{"compound": "CdB2O4 (cadmium metaborate)", "space_group": "I4/m", "system": "at the lattice parameters of MgB2O4", "method": "DFT-r2SCAN", "hole eff. mass (directional harmonic avg.) [m_0]": 1.397}